Calculated properties

When Be2ZnHgTe4 (#82) is calculated with r2SCAN+rVV10, the computed band gap E_g is 1.64 eV. We ran HSE06 on Na2Rb6Sb2S9 (#164) and found that its computed band gap E_g is 2.03 eV. When SnLiNaTeO6 (#146) is calculated with HSE06, the computed band gap E_g is 3.28 eV. We ran HSE06 on tetragonal palladium oxide and found that its computed band gap E_g is 0.91 eV. As measured, it has a band gap of 1.0 eV.